Computed values

LuNi2 Laves phase [Fd-3m] was studied in DFT (r2SCAN), where its frequency of the lowest Γ-point optical mode (negative values denote imaginary frequencies) equals 117.0 cm⁻¹.